Computed values

hydroxyl-covered MgO(111) with a starting bridging OH coverage of 13.1 nm⁻², after ligand exchange of 13.1 OH per nm² for F, 0.92 nm² slab cell; r2SCAN+rVV10 (remark: from a provisional projection); arithmetic mean of the F-Mg ICOHP over added F atoms bonded to 3 Mg: -1.32 eV; average F–Mg ICOBI of added F atoms coordinated to 3 Mg: 0.11
a single Re adatom on bare AlN(10-10); transition-state theory on HSE06//r2SCAN+rVV10 with r2SCAN+rVV10's prefactor (remark: the same calculation in r2SCAN+rVV10 missed its lab check on barriers; assumes that the spin changes freely along the path; functionals disagree on its spin); adatom hop rate per path along the second-easiest diffusion direction at 25 °C: 9.7e-09 s⁻¹; adatom hop rate per path along the second-easiest diffusion direction at 100 °C: 0.00019 s⁻¹; adatom hop rate per path along the second-easiest diffusion direction at 250 °C: 14 s⁻¹; adatom hop rate per path along the second-easiest diffusion direction at 400 °C: 7400 s⁻¹
bare (010)-oriented β-Ga$_{2}$O$_{3}$ surface, surface Ga atom (bonded to 3 O, and to I of the adsorbate; 0.1 Å below the adsorbate-free surface's top heavy atom; one of 2 alike) beside reacted SiH2I2 (split into SiH2 (on O) and 2 × I (on Ga)), 0.73 nm⁻² coverage; r2SCAN on r2SCAN+rVV10 geometries (remark: the surface is metastable, as it has a lower form; other products may be lower); ground-state q$_{Bader}$(Ga): 1.74 e; Ga Bader charge (core-hole state, incl. hole charge): 2.01 e; CLS_max − CLS_min for Ga 2p3/2 over like atoms (initial state): 0.33 eV
charge-neutral 180° domain wall in single-layer PbGeS$_{2}$ of the SnS type, Ge and S above and Pb and S below, wall started between rows of atoms, periodic cell of 10 unit cells holding two walls; r2SCAN+rVV10 (remark: not checked against measurements; the wall may be at a saddle, and functionals differ widely); domain wall formation energy (< 0 when stripe domains are lower in energy): 70.47 meV/Å; DW width, steepest-gradient estimate between rows: 3.7 Å; max. polar off-centering between DWs divided by the monodomain value: 1.06
monoclinic HfO2 (P21/c), N on O's site next to Ta on Hf's site, in its lowest form at each charge; DFT (r2SCAN) (remark: its two charges lie on unlike sites or axes; not checked against measurements); (0/−1) defect level above the top of the valence band: 4.30 eV; pressure coefficient of ε(0/-1) − E$_{V}$: 20 meV/GPa; rate of change with pressure of E$_{C}$ − E$_{T}$ for the (0/-1) level: -14 meV/GPa
diffusion of the pair of substitutional Zr and a vacancy on Si sites along the (112)[1-10] symmetric tilt grain boundary in C11b WSi2; RPBE (remark: not checked against measurements); migration barrier along [1$\bar{1}$0]: 4.01 eV; migration barrier along [11$\bar{1}$]: 4.74 eV; excess migration barrier over bulk for the easiest direction: 2.36 eV; migration barrier in the easiest direction minus the bulk's, plus the segregation energy: -0.50 eV
A-lanthanum(III) oxide, Co-on-La substitution, μ$_{tot}$(q = -1) = 3 μB, μ$_{tot}$(q = -2) = 2 μB, q = -2 in a metastable atomic configuration; HISS (remark: it has rearranged away from the named sites; the carrier changes its orbital on the way; a real capture probably passes through an excited state; one vibration describes it poorly; from an extrapolated curve; such barriers missed their lab check, and real ones can be far lower); classical electron-capture energy barrier from the crossing of the configuration-coordinate curves, initial charge -1: 0.09 eV; non-radiative electron-capture barrier by Marcus theory, starting from charge state -1: 0.06 eV
gas-phase reaction MoCp2 + Si(OH)(CH3)(OSiH3)2 → MoH(OSi(CH3)(OSiH3)2)Cp2, second reactant: a molecular model of a silanol beside a methyl; surface modeled: a low-k organosilicate; transition-state theory with Eckart tunneling on r2SCAN-D4//ωB97X-D3(BJ) (remark: not checked against measurements; needs a change of spin, so may be far slower; another path, which needs no crossing of spins, may set the rate); log10 of the HPL rate coefficient (cm³ molecule⁻¹ s⁻¹) on the singlet PES at 100 °C: -18.5; log10 of the HPL rate coefficient (cm³ molecule⁻¹ s⁻¹) on the singlet PES at 200 °C: -18.3; log10 of the HPL rate coefficient (cm³ molecule⁻¹ s⁻¹) on the singlet PES at 300 °C: -18.1; log10 of the HPL rate coefficient (cm³ molecule⁻¹ s⁻¹) on the singlet PES at 400 °C: -17.9
α-cristobalite SiO$_{2}$(101) slab bearing 4.9 single silanols (≡Si-OH) per square nanometer of surface, band of the rock of CH3 bonded to Si (the highest in wavenumber of 3 such; 3 modes per cell) at the reacting site before the step O-SiMe3* + MgCp2 → O-Mg(C5H5)* + Si(C5H5)Me3 (earlier: SiMe3(NMe2) binds at O-H and loses NMe2 as HNMe2), 1.6 nm² per periodic cell; rev-vdW-DF2 (remark: not checked against measurements); IR intensity per cell with the field normal to the surface: 37 km/mol
gas-phase ligand exchange SiH$_{2}$Cl$_{2}$ + SiH$_{4}$ → SiH$_{3}$Cl + SiH$_{3}$Cl; r2SCAN-D4//ωB97X-D3(BJ) (remark: not checked against measurements); 298 K reaction enthalpy: 8.8 kJ/mol
the reaction Si3H8* → SiH3SiH2SiH2* + H* on Si-terminated IrSi(011) (axes b < a < c) precovered with 4.4 PF3 per nm², 1.57 nm² cell; r2SCAN+rVV10//rev-vdW-DF2 (remark: the same calculation in rev-vdW-DF2 missed its lab check on clean surfaces' barriers; it binds differently on the clean surface; the clean surface's value is doubtful); ΔE$_{TS}$ relative to the clean surface (gas-phase reference for both): 1.07 eV
2H-tungsten diselenide, Re-on-W substitution, 2H polytype, at the measured lattice, charge -1, atom: W with 6 Se at 2.51 to 2.56 Å, 3.6 Å from the defect; r2SCAN ΔSCF (remark: such values missed their lab check, which had only other elements); W 4f XPS chemical shift relative to the defect-free host: -0.65 eV; initial-state component of the tungsten 4f XPS chemical shift, referenced to the defect-free host: -0.54 eV; core-hole screening component of the tungsten 4f XPS chemical shift vs. the defect-free crystal: -0.11 eV
beta-silicon nitride (P6$_{3}$/m), pair made of an O-on-N substitution and a Hf-on-Si substitution, charge 0, spin 1/2, on the N site with 3 Si at a mean 1.73 Å, about Cs symmetry, nucleus: Hf with 4 N at 1.99 to 2.61 Å and 1 O at 2.08 Å, part of the defect and with the most spin; PBEsol on HSE06 geometries (remark: this charge is never the stable one); Voronoi atomic spin population ρ: 0.407 electrons
cubic gallium(III) phosphide, Br-on-P substitution; hybrid DFT (HSE06); shortest Br–Ga separation, defect charge +2: 2.66 Å; bromine displacement from the lattice site in the +2 charge state: 0.05 Å; shortest Br–Ga separation, defect charge +1: 2.65 Å; bromine displacement from the lattice site in the +1 charge state: 0.08 Å; shortest Br–Ga separation, defect charge 0: 2.62 Å; bromine displacement from the lattice site in the 0 charge state: 0.16 Å
Al$_{3}$Ru$_{2}$ (I4/mmm), Sc-on-Al substitution, lowest-energy inequivalent site, rich limits bounded by the elemental phases or spontaneous vacancy formation, competing compounds not considered; PBEsol on r2SCAN geometries (remark: not checked against measurements); Sc impurity formation energy in the Ru-rich limit, referenced to bulk Sc: -1.08 eV; Sc impurity formation energy in the Al-rich limit, referenced to bulk Sc: 0.04 eV
substitutional Co on the Al sublattice at the Σ9 (221)/[1$\bar{1}$0] STGB in CsCl-type RuAl, site of lowest segregation energy, one solute atom per 0.80 nm²; DFT (r2SCAN); shortest Co–Ru interatomic distance involving the solute: 2.34 Å; shortest Co–Al interatomic distance involving the solute: 2.72 Å; Bader charge on the Co solute atom: -0.06 e; on-site moment of the Co solute by Hirshfeld population analysis: 1.90 μB; cobalt solute atomic volume from Voronoi analysis: 12.4 Å3
hydroxylated w-ZnO(10$\bar{1}$0), 3.0 OH_t + 3.0 OH_b + 3.0 H$_{2}$O per nm², N atom (in C4H13N2Si; bonded to 2 C and Si) of the adsorbed product of the step O-H* + SiH(NMe2)3 → O-SiH(NMe2)2* + HNMe2, 0.75 nm⁻² coverage; r2SCAN on r2SCAN+rVV10 geometries (remark: the product may have lower forms); ground-state q$_{Bader}$(N): -1.59 e; N Bader charge (core-hole state, incl. hole charge): -1.34 e; extra electrons in the adsorbate's Bader volumes with the core hole relative to the ground state (overestimate of charge transfer): 0.11
the reaction Si3H8* → SiH3SiHSiH3* + H* on Si-terminated NbSi2(10-12) precovered with 6.5 Br per nm², 1.53 nm² cell; RPBE//rev-vdW-DF2 (remark: not checked against measurements; the surface itself rearranges; an adsorbed state may be short-lived; the layer rearranges into a higher form than its reference, and a lower one may exist); reaction energy with each species adsorbed separately: 0.91 eV
Ga-vacancy defect near the interface of a pseudomorphically strained Al$_{0.5}$Ga$_{0.5}$N epilayer on GaN(0001), 3.6-Å depth in GaN relative to interface 1, (0001) (Ga-polar) GaN face adjoining Al$_{0.5}$Ga$_{0.5}$N, bonded to 4 N atoms; hybrid DFT (HSE06) (remark: one site in one model; this method missed its lab check); trap energy E$_{T}$ − E$_{v}$ in GaN band-edge reference, vertical transition -1 → -2: 2.42 eV; reorganization energy in the final charge state, q = -1 → -2: 0.61 eV; trap energy E$_{T}$ − E$_{v}$ in GaN band-edge reference, vertical transition -2 → -1: 1.28 eV; reorganization energy in the final charge state, q = -2 → -1: 0.53 eV; offset ΔQ of the potential energy minima in the configuration coordinate diagram, -1/-2: 1.8 amu^½ Å
zinc-blende gallium(III) arsenide (F$\bar{4}$3m), Cl-on-As substitution, spin magnetic moments of 1 and 0 μB in charge states +1 and 0, respectively; hybrid DFT (HSE06) (remark: one charge is never the lowest (negative U)); (+1/0) defect level above the top of the valence band: 0.90 eV; (+1/0) defect level below the bottom of the conduction band: 0.45 eV
pristine (101) face of TiO$_{2}$ in the anatase structure, ordered monolayer of the phosphonic acid C11H26NO3P (R-PO(OH)2 → RPO3H* + H*, R = 11-aminoundecyl, H* on a surface anion), coverage 2.58 molecules nm⁻², 1 per surface cell; BEEF-vdW on rev-vdW-DF2 geometries (remark: not checked against measurements); reaction energy per molecule relative to the uncoated surface and gas-phase molecules (negative = favorable): -2.41 eV
boron phosphide (F$\bar{4}$3m), nitrogen on the phosphorus sublattice at the B-core 30° Shockley partial dislocation, Burgers vector 1/6⟨112⟩, line along ⟨110⟩, glide plane (111), core structure: glide set, with its core atoms paired along the line, one defect per 12.8 Å of line; dielectric-dependent r2SCAN hybrid on r2SCAN geometries (remark: the same calculation in r2SCAN missed its lab check in Si); defect–dislocation binding energy for q = 0, positive for attraction: 0.64 eV
reaction Si$_{3}$H$_{8}$* → SiH$_{3}$SiH$_{2}$SiH$_{2}$* + H* on Si-terminated tetragonal MoSi$_{2}$(112) precovered with 2.4 (CH$_{3}$)$_{3}$CN per nm², slab cell with a surface area of 1.65 nm²; r2SCAN+rVV10//rev-vdW-DF2 (remark: the same calculation in rev-vdW-DF2 missed its lab check on clean surfaces' barriers; the clean surface's cell may differ in width); ΔE$_{TS}$ relative to the clean surface (gas-phase reference for both): 0.72 eV
HfO$_{2}$/SiO$_{2}$ on Si$_{0.75}$Ge$_{0.25}$(001) pseudomorphically strained to Si, Si atom (bonded to 1 H at 1.48 Å, 2 Si at 2.32 to 2.33 Å and 1 Ge at 2.38 Å; bonded to the added H; 1.6 Å into the Si0.75Ge0.25 from the Si0.75Ge0.25/SiO2 interface at the channel's upper face) at a Si vacancy with added 2 H (charge 0; 2.5 Å into the Si0.75Ge0.25 from the Si0.75Ge0.25/SiO2 interface at the channel's upper face) in a stack; hybrid DFT (HSE06) (remark: one small model of the interface; the alloy is an ordered stand-in); ground-state intrinsic atomic orbital charge q$_{IAO}$ of Si: 0.04 e